First-principles data

Compound & Space group & Theory & Result \\
\hline
Mg$_3$HfTa$_6$O$_{20}$ & Cmm2 & HSE06 & average volume per atom 11.5 A^3/atom \\
HgCd$_5$Te$_2$Se$_4$ & C2 & r2SCAN+rVV10 & computed bandgap energy 0.66 eV \\